Within r2SCAN0, Cu3Au3As2 (space group Fmmm) (remark: doubtful: it includes the strain energy of another functional's geometry) is found to have an enthalpy of mixing ΔH_mix from the Pm-3m end members Cu3As and Au3As of -6.608 meV per atom.

Within DFT-r2SCAN, Cu5AuAs2 (space group I4/mmm) (remark: doubtful: the cell and its end members may not have kept one structure) is found to have an enthalpy of mixing ΔH_mix from the Pm-3m end members Cu3As and Au3As of -4.764 meV per atom.